DFT results

DFT-LDA run on Mn2Co3S2 (R-3m, no. 166), biaxially strained by -4.5% in the (0001) plane finished: D(E) averaged from about 0.2 eV below to about 0.2 eV above E_F = 0.776 states/eV per atom, spin polarisation of the electronic states near the Fermi level = 68.24 %, highest spin magnetic moment among all atomic sites = 3.331 μ_B
rSCAN run on Sn2Zr2TeS3Se4, isolated sheet (remark: doubtful) finished: VBM depth below vacuum = 6.23 eV
mBJ run on Al2GaIn2P5 (Cm, no. 8), biaxially strained by -3% in the (001) plane finished: calculated band gap = 2.02 eV
LAK run on ZnMgSe2 (P-4m2, no. 115), biaxially strained by +1% in the (100) plane finished: mean atomic volume = 25.5 Å³/atom
GW (G0W0@PBE) run on ZrO2 (P42/nmc), -2.4% uniaxial strain along [001] finished: calculated band gap = 5.22 eV [lab value: unstrained ZrO2 (tetragonal, P42/nmc): band gap 5.8 eV]
PET-MAD-S 1.6 (machine-learned potential) run on Ir4Ti2ZrHfSi4 (Pm, no. 6), under +4.5% shear between [100] and [010] finished: E(ε) − E(0) = 9.055 meV per atom, shearing stress = 4.321 GPa
GGA-PBEsol run on AlIn3O6 (R32, no. 155) finished: a = 5.337 Å, c = 28.31 Å, calculated density = 6.667 g/cm3, mean nearest-neighbour (NN) spacing = 2.013 Å
PET-OMAD-S (machine-learned potential) run on HfTiO4 (C2/m), -1.6% biaxial strain in the (001) plane finished: E(ε) − E(0) = 5.626 meV per atom, direction-averaged in-plane stress σ_ip (positive for tension) = -4.028 GPa
GGA-PBEsol run on CsKMgS2 (P-4m2) finished: wavenumber of the lowest-lying optical phonon at the Brillouin zone centre (negative if imaginary) = 42.13 cm⁻¹, ε_∞ (isotropic average) = 4.236, long-wavelength refractive index n_∞ averaged over polarisation directions = 2.058, birefringence (n_e − n_o) = 0.050
GW (G0W0@PBEsol) run on CdSiCS (P3m1, no. 156), -1.5% [0001] uniaxial strain, lateral dimensions fixed finished: calculated band gap = 1.62 eV
MACE-MPA-0 (machine-learned potential) run on NbHfSn2O6 (Fm-3m, no. 225) (remark: without LO-TO splitting) finished: maximum zone-center phonon frequency (no LO-TO splitting) = 713 cm⁻¹
GGA-PBEsol run on Bi2MnTe4, isolated sheet (remark: without LO-TO splitting) finished: maximum zone-center phonon frequency (no LO-TO splitting) = 157 cm⁻¹
rVV10 run on GeBi2Te4 (R-3m, no. 166) finished: bulk modulus = 35 GPa
GGA-PBE run on HfSi (Cmmm, no. 65) finished: D(E) averaged from about 0.2 eV below to about 0.2 eV above E_F = 0.472 states/eV per atom, average Fermi velocity = 4.984 10⁵ m/s
GGA-PBEsol run on Al2Y2GeSi (Amm2, no. 38), external pressure of 4 GPa finished: a = 5.617 Å, cell length b = 3.958 Å, c = 10.11 Å, calculated density = 4.913 g/cm3, mean nearest-neighbour (NN) spacing = 2.705 Å, minimum first-shell distance around Ge = 2.661 Å
GGA-PBEsol run on BiCu2S3 (P2_1/c, no. 14), [100] axis strained uniaxially by -0.75% finished: E(ε) − E(0) = 0.174 meV per atom, applied uniaxial stress (σ > 0 for tension) = -0.285 GPa
GGA-PBE run on GeWO5 (I4mm, no. 107) (remark: doubtful) finished: reciprocal of the direction-averaged inverse hole effective mass = 1.442 m_0
DFT-LDA run on Hg2Cd2S3Se (P3m1, no. 156) finished: mean atomic volume = 25.3 Å³/atom
HSE06 hybrid DFT run on BiSbTe3, isolated sheet finished: electron affinity (EA) = 4.22 eV
HSE06 hybrid DFT run on WSeTe, isolated sheet (remark: doubtful) finished: VBM depth below vacuum = 4.92 eV
DFT-LDA run on Cd2SSe (R-3m, no. 166) finished: mean atomic volume = 20.2 Å³/atom
GGA-PBEsol run on Ge4SeS3 (Pm-3m) finished: mean atomic volume = 19.6 Å³/atom
optB88-vdW run on BaSrZr2O6 (Amm2), -3% biaxial strain in the (100) plane finished: calculated min. direct gap = 3.425 eV
GGA-PBE run on Mn (P4_132, no. 213) finished: D(E) averaged from about 0.4 eV below to about 0.4 eV above E_F = 1.458 states/eV per atom
GGA-PBE run on NiPtAg2Au4 (P4/mmm) finished: calculated band gap = 0.00 eV
GGA-PBE run on GaPSe4 (I-4), -2.4% biaxial strain in the (001) plane finished: reciprocal of the direction-averaged inverse hole effective mass = 0.673 m_0, E(ε) − E(0) = 1.843 meV per atom, direction-averaged in-plane stress σ_ip (positive for tension) = -0.406 GPa
GGA-PBE run on La2Co2Cd (P4/mbm) finished: magnetic moment per atom = 0.24 μB/atom
r2SCAN meta-GGA run on Mn3IrN (Pm-3m, no. 221) (remark: doubtful) finished: calculated band gap = 0.00 eV
GGA-PBEsol run on Ga6PAs5 (P3m1) finished: wavenumber of the lowest-lying optical phonon at the Brillouin zone centre (negative if imaginary) = 40.97 cm⁻¹
MACE-MPA-0+D3(BJ) (machine-learned potential) run on AlGa3In2N6 (Cm, no. 8) finished: isotropic shear modulus μ (Hill approximation) = 82.17 GPa, Hill-averaged Young's modulus = 209.2 GPa, Poisson's ratio ν_H in the Hill approximation = 0.273, Vickers hardness H_V from an empirical formula = 12.41 GPa, polycrystalline P-wave velocity = 6.566 km/s, transverse elastic wave velocity in the polycrystal = 3.671 km/s
PBE+D3(BJ) run on W2S3Se (P-3m1, no. 164) finished: calculated min. direct gap = 1.132 eV
GGA-PBEsol run on GeSi3O8 (P2/m, no. 10), [100] axis strained uniaxially by +2% finished: mean atomic volume = 8.3 Å³/atom